| Formula | Case | Theory | Remark | Marcus barrier for hole capture in charge state +1 [eV] |
|---|---|---|---|---|
| monoclinic HfO₂ | nitrogen-on-oxygen substitution (N_O), O site surrounded by 3 Hf atoms averaging 2.08 Å away, m_tot(q = +2) = 1 μB, m_tot(q = +1) = 0 μB, q = +2 not in its ground-state configuration | HSE06 hybrid DFT | one charge is never the lowest (negative U); the host also self-traps holes; such barriers missed their lab check, and real ones can be far lower | 0.01 |